Crystal; Case; Method; Remark; Quadrupole coupling C_Q of ¹⁷O [MHz]
low-density non-crystalline InGaZnO₄ (mass density 5.53 g/cm³); "O atom (bonded to 1 In and 2 Zn; 3.62 Å from the defect) at an O vacancy (charge +2; the missing O was bonded to 2 In, 1 Ga and 1 Zn; nearest metals Ga at 2.2 Å, In at 2.3 Å, In at 2.6 Å, Zn at 3.7 Å and Zn at 3.7 Å)"; LAK on r2SCAN geometries; "such values missed their lab check; a learned potential made the glass; includes a lasting rearrangement of the glass"; 6.00